DFT results

SrSn4Se6 (P1) by r2SCAN+rVV10 → polar well depth ΔE per atom (upper bound) 45.6 meV/atom, E_nonpolar − E_polar 45.6 meV/atom
SnTe (R3m, no. 160) by r2SCAN+rVV10 → polar well depth ΔE per atom (upper bound) 1.0 meV/atom, E_nonpolar − E_polar 1.0 meV/atom